A surface Hf atom (bonded to 3 O and 4 F, and to P of the adsorbate; 2.1 Å below the adsorbate-free surface's top heavy atom) beside intact adsorbed PH3 on fluorinated monoclinic HfO2(-111), with 18.3 F per nm² (coverage 0.76 per nm²) was studied in PBEsol ΔSCF on r2SCAN+rVV10 geometries (remark: its lab check passed, but had no case like this; the surface is metastable, as it has a lower form; its calibration, in a metal, may not carry over; a bond of the surface opens; less sure for a transition metal in a compound), where its Hf 4f7/2 core-level binding energy (CLBE, from the surface's pre-adsorption vacuum level, aligned to one measured peak) equals 24.17 eV. Within r2SCAN ΔSCF on r2SCAN+rVV10 geometries, a Hf atom (in Cl3Hf; bonded to 3 Cl, and to 3 F of the surface) of reacted HfCl4 (split into Cl3Hf (on F and Ga) and Cl (on Ga)) on fluorinated β-Ga₂O₃(010) slab with terminal F at 2.9 per nm² and bridging F at 8.7 per nm² (surface coverage 0.73 nm⁻²) (remark: its lab check passed, but had no case like this; the surface is metastable, as it has a lower form; its calibration, in a metal, may not carry over; other products may be lower; less sure for a transition metal in a compound) is found to have a Hf 4f7/2 core-level binding energy (CLBE, from the surface's pre-adsorption vacuum level, aligned to one measured peak) of 24.25 eV. Within PBEsol ΔSCF on r2SCAN+rVV10 geometries, a Hf atom (bonded to 4 Cl, and to 3 O of the surface) of intact adsorbed HfCl4 on pristine (101) facet of anatase TiO₂ (surface coverage 0.86 nm⁻²) (remark: its lab check passed, but had no case like this; its calibration, in a metal, may not carry over; less sure for a transition metal in a compound) is found to have a Hf 4f7/2 core-level binding energy (CLBE, from the surface's pre-adsorption vacuum level, aligned to one measured peak) of 22.02 eV. A Hf atom (bonded to 3 N and 5 C, and to O of the surface) of intact adsorbed HfCp(NMe2)3 on bare hexagonal La2O3(0001) (coverage 0.83 per nm²) was studied in HSE06 ΔSCF on r2SCAN+rVV10 geometries (remark: its lab check passed, but had no case like this; its calibration, in a metal, may not carry over; a little less sure, as it converged slowly; less sure for a transition metal in a compound), where its Hf 4f7/2 core-level binding energy (CLBE, from the surface's pre-adsorption vacuum level, aligned to one measured peak) equals 20.51 eV. A Hf atom (in Cl3Hf; bonded to 3 Cl, and to 2 O of the surface) of reacted HfCl4 (split into Cl3Hf (on O and W) and Cl (on W)) on half-monolayer (2×1) phase of O in triply coordinated sites on W(110) (surface coverage 0.88 nm⁻²) was studied in PBEsol ΔSCF on r2SCAN+rVV10 geometries (remark: its lab check passed, but had no case like this; its calibration, in a metal, may not carry over; other products may be lower; less sure for a transition metal in a compound), where its Hf 4f7/2 binding energy (referenced to the Fermi level, calibrated to one measured line) equals 16.24 eV. Within RPBE ΔSCF on r2SCAN+rVV10 geometries, a Hf atom (bonded to 4 O, and to 2 Cu of the surface) of intact adsorbed Hf(OtBu)4 on bare Cu(111) slab (surface coverage 0.67 nm⁻²) (remark: its lab check passed, but had no case like this; its calibration, in a metal, may not carry over; less sure for a transition metal in a compound) is found to have a Hf 4f7/2 binding energy (referenced to the Fermi level, calibrated to one measured line) of 15.83 eV. Within PBEsol ΔSCF on r2SCAN+rVV10 geometries, a Hf atom (bonded to O, H and 11 C, and to Mo of the surface) of intact adsorbed Hf(MeCp)2Me(OMe) on bare Mo(110) slab (surface coverage 0.65 nm⁻²) (remark: its lab check passed, but had no case like this; partly dissociated, with a bond stretched by over 18%; its calibration, in a metal, may not carry over; at best metastable, as a reacted form is lower; less sure for a transition metal in a compound) is found to have a Hf 4f7/2 binding energy (referenced to the Fermi level, calibrated to one measured line) of 16.10 eV. A Hf atom (bonded to 4 O, and to Ru of the surface) of intact adsorbed Hf(OiPr)4 on bare Ru(0001) slab (surface coverage 0.63 nm⁻²) was studied in r2SCAN ΔSCF on r2SCAN+rVV10 geometries (remark: its lab check passed, but had no case like this; its calibration, in a metal, may not carry over; less sure for a transition metal in a compound), where its Hf 4f7/2 binding energy (referenced to the Fermi level, calibrated to one measured line) equals 15.12 eV. A Hf atom (bonded to 4 O, and to O of the surface) of intact adsorbed Hf(OiPr)4 on amorphous SiO2 with 4.1 OH per nm² (coverage 0.34 per nm²) was studied in PBEsol ΔSCF on r2SCAN+rVV10 geometries (remark: its lab check passed, but had no case like this; one small patch, and a learned potential made the glass; the surface is metastable, as it has a lower form; its calibration, in a metal, may not carry over; at best metastable, as a reacted form is lower; less sure for a transition metal in a compound), where its Hf 4f7/2 core-level binding energy (CLBE, from the surface's pre-adsorption vacuum level, aligned to one measured peak) equals 21.05 eV.